At the optB88-vdW//rev-vdW-DF2 level, the dissociation of Mo(acac)2* into Mo(acac)* and acac* on the Mo(110) surface (acac: acetylacetonate) (remark: the same calculation in rev-vdW-DF2 missed its lab check; only an estimate, as no saddle converged) shows an activation barrier from the adsorbed reactant of 1.72 eV.